Ni2Al3 [R-3m, No. 166], biaxial ε_∥ = +2%, (11-20) plane | PBEsol | density of states within about 0.2 eV of the Fermi level 0.638 states/eV per atom | energy relative to the unstrained cell 6.623 meV/atom | mean in-plane stress, positive in tension 3.756 GPa
Y2VCrO6 [P4/mmm] | TPSS | density of states within about 0.2 eV of the Fermi level 0.299 states/eV per atom | spin polarisation near the Fermi level 50.13 % | largest spin moment on one atom 2.603 μB
NiPtFe [Imm2, No. 44] | PBE+rVV10L | density of states within about 0.2 eV of the Fermi level 0.827 states/eV per atom | mean Fermi velocity 3.406 10⁵ m/s | spin polarisation near the Fermi level -48.26 % | largest spin moment on one atom 2.909 μB
Mg2SbTe2 [P63/mmc, No. 194] | LDA (remark: doubtful) | density of states within about 0.2 eV of the Fermi level 0.829 states/eV per atom
Bi2Sn3 [Pn-3m, No. 224], 2 GPa | LDA (remark: doubtful: the k-mesh, or the interpolation on it, may be too coarse) | density of states within about 0.2 eV of the Fermi level 0.310 states/eV per atom
IrRuGeSi [P4mm, No. 99] | PBEsol | density of states within about 0.2 eV of the Fermi level 0.467 states/eV per atom | Drude plasma energy (mean over directions) 5.833 eV | Drude plasma energy (in the basal plane) 6.069 eV | Drude plasma energy (along c) 5.332 eV | resistivity times mean free path, ρλ (mean over directions) 10.23 10⁻¹⁶ Ω m² | resistivity times mean free path, ρλ (in the basal plane) 10.33 10⁻¹⁶ Ω m²
Sn2SSe3 [P3m1, No. 156] | optB86b-vdW | density of states within about 0.2 eV of the Fermi level 0.436 states/eV per atom
PtW3 [Pm-3m, No. 221] | r2SCAN | density of states within about 0.2 eV of the Fermi level 0.680 states/eV per atom | mean Fermi velocity 6.622 10⁵ m/s
GaInSe3 [R3c, No. 161] | PBE (remark: doubtful) | density of states within about 0.2 eV of the Fermi level 0.036 states/eV per atom
HfSSe [P63mc, No. 186] | LDA (remark: doubtful) | density of states within about 0.2 eV of the Fermi level 0.139 states/eV per atom
Rb4PBr [P-6m2] | PBEsol (remark: doubtful) | density of states within about 0.2 eV of the Fermi level 0.051 states/eV per atom
BiTiSr2O6 [P4/mmm, No. 123], constrained to the Sr2TiNbO6 lattice | PBE | density of states within about 0.2 eV of the Fermi level 0.084 states/eV per atom
Co4GeSi [P-6m2, No. 187], 2.5 GPa | PBEsol | density of states within about 0.2 eV of the Fermi level 0.963 states/eV per atom
PdLi3 [I4/mmm, No. 139], constrained to the Li3In lattice | r2SCAN | density of states within about 0.2 eV of the Fermi level 0.296 states/eV per atom | mean Fermi velocity 6.988 10⁵ m/s
RuAl [P-6m2] | LDA | density of states within about 0.2 eV of the Fermi level 0.533 states/eV per atom | mean Fermi velocity 6.218 10⁵ m/s
Sn2SiGe3 [P3m1, No. 156], biaxial ε_∥ = -1%, (0001) plane | LDA | density of states within about 0.2 eV of the Fermi level 0.034 states/eV per atom | energy relative to the unstrained cell 2.398 meV/atom | mean in-plane stress, positive in tension -1.541 GPa